Calculated properties

Task: estimate the r²SCAN+rVV10 result for the reaction HfCp(NMe2)3 → C11H22HfN3* + H* (by C-H scission; HfCp(NMe2)3 = (cyclopentadienyl)tris(dimethylamido)hafnium) at a full inhibitor layer of butylamine (bound by BuNH2 → C4H10N* + ½ H2; 2.5 per nm²) on bare Ru(0001) (1.57 nm² cell) (remark: the inhibitors move aside, over an unknown barrier).
Answer: Bader atomic charge of the Ru atom taking part in the reaction, at the transition state 0.05 e, Bader atomic charge of the C atom taking part in the reaction, at the transition state 0.26 e and Bader atomic charge of the H atom taking part in the reaction, at the transition state -0.09 e